ZnAl₂SnAs₄ (space group #121) was studied in HSE06+D3, where its average volume per atom equals 23.2 Å3/atom.

A neutral N vacancy (Vac_N) in Mn₃VN₄ (space group #221) (N-rich) was studied in r2SCAN meta-GGA, where its formation energy E_f equals 0.81 eV.

Within r2SCAN meta-GGA, MgPdAl (space group #62) is found to have a formation energy of -0.64 eV/atom.

ErRu₃Si₂ (space group #74) was studied in r2SCAN meta-GGA (remark: 4f moments left out; the magnetic order is undecided), where its net magnetization equals 0.14 μB/atom.

Within r2SCAN meta-GGA, Fe₃RuOs₄ (space group #38) is found to have a ρ of 16.43 g/cc, an energy relative to competing phases of 120 meV per atom, an energy of cohesion of 6.48 eV/atom and a D(E_F) of 0.55 per eV per atom.

TaMo2N4 (space group Pmma) was studied in r2SCAN meta-GGA, where its ρ equals 9.18 g/cc, its energy of cohesion equals 6.21 eV/atom and its D(E_F) equals 0.174 per eV per atom.

Within r²SCAN+rVV10, NiAuBi₃ (space group #186) is found to have a ρ of 12.01 g/cc, an energy relative to competing phases of 65 meV per atom, an energy of cohesion of 3.21 eV/atom and a D(E_F) of 0.49 per eV per atom.

Within r²SCAN+rVV10, the (1̄21) face of K₂Sr₁₄Ge₃Te₉ (space group #1) (remark: may be polar) is found to have a specific surface energy of 0.62 J/m².

Within r2SCAN meta-GGA, the (100) face of Zn₂PCl (space group #33) is found to have a specific surface energy of 0.39 J/m².

The (201) surface of (NH4)3Zn5In2F15 (space group C2) was studied in r2SCAN meta-GGA, where its specific surface energy equals 0.41 J/m².

tungstic oxide (space group #13) was studied in r2SCAN meta-GGA, where its net magnetization equals 0.00 μB/atom.

Within r²SCANh, TlCu16Ga7B8S32 (space group P-4) is found to have a theoretical band gap of 2.08 eV.

Nb₂IrAl₃ (space group #194) was studied in r2SCAN meta-GGA, where its current spin polarization P (majority minus minority) equals 0.00 %, its minimum plasma frequency over all directions equals 2.59 eV, its max. eigenvalue of the ω_p tensor equals 3.56 eV, its resistivity–MFP product equals 19.6 10⁻¹⁶ Ω m², its ρ × λ (best axis) equals 14.6 10⁻¹⁶ Ω m² and its resistivity scaling figure of merit ρ_0 × λ (worst axis) equals 23.6 10⁻¹⁶ Ω m².

Ac₂CuO₄ (space group #139) was studied in r2SCAN meta-GGA, where its ρ equals 9.21 g/cc, its energy relative to competing phases equals 22 meV per atom and its energy of cohesion equals 5.99 eV/atom.

Within HSE06 hybrid DFT, CsRb₅Mg₅Br₂Cl₁₄ (space group #107) is found to have a theoretical direct band gap of 5.75 eV.

Ba₂HfZrPd₄ (space group #123) was studied in r2SCAN meta-GGA, where its ρ equals 8.73 g/cc, its energy relative to competing phases equals 99 meV per atom, its energy of cohesion equals 4.62 eV/atom and its D(E_F) equals 0.79 per eV per atom.

K₂Zr₂W₁₃Bi₂ (space group #129) was studied in r²SCAN+rVV10, where its formation energy equals -0.04 eV/atom.

Within r2SCAN meta-GGA, Ta₃Au₂N₂ (space group #194) is found to have an energy of cohesion of 6.39 eV/atom and a D(E_F) of 0.639 per eV per atom.

The (110) surface of delta-NiIn (space group Pm-3m) (no spin) was studied in r2SCAN meta-GGA, where its work function equals 4.55 eV.

LiCaCu₂Al₂ (space group #65) was studied in DFT (PBEsol), where its bulk modulus K equals 59 GPa.

Within r2SCAN meta-GGA, cesium stannate (space group #63) is found to have a formation energy of -1.75 eV/atom.

Within r2SCAN meta-GGA, La₂Zn₂O₂Te₂Se (space group #119) is found to have an average volume per atom of 23.6 Å3/atom.

Within HSE06 hybrid DFT, LaY₆MoSi₈O₂₈ (space group #1) is found to have a theoretical band gap of 4.10 eV.

The (211̄) face of Ti₅Re₂O₁₄ (space group #14) was studied in r2SCAN meta-GGA, where its specific surface energy equals 0.94 J/m².

The (331) face of YNbRu₂ (space group #225) was studied in r2SCAN meta-GGA, where its specific surface energy equals 2.08 J/m².

Zn₆In₅GaAs₆Te₆ (space group #6) was studied in r²SCAN+rVV10, where its net magnetization equals 0.00 μB/atom.

Within r²SCAN, against HSE06's band edges, a B-on-Si substitution (B_Si) in BaGeSi₅N₈ (space group #9) is found to have a defect donor level below the conduction band edge of 3.58 eV, an acceptor charge transition level referenced to the VBM of 1.61 eV and an ionisation energy of the defect's deepest level with respect to the closer band edge of 1.61 eV.

PrTiO3 (space group Pnma) was studied in r2SCAN meta-GGA, where its formation energy equals -3.44 eV/atom.

Ca₂TaRu₂ (space group #139) was studied in r2SCAN meta-GGA, where its bulk modulus K equals 65 GPa.

Ca₂WTeO₈ (space group #30) was studied in r2SCAN meta-GGA, where its electronic contribution to the dielectric constant from r2SCAN equals 3.47.

Within r2SCAN meta-GGA, thorium diphosphate (space group #19) is found to have an average volume per atom of 17.4 Å3/atom.

The (051) surface of Zr5In7Ga5Sn3 (space group F222) was studied in r2SCAN meta-GGA, where its specific surface energy equals 1.01 J/m².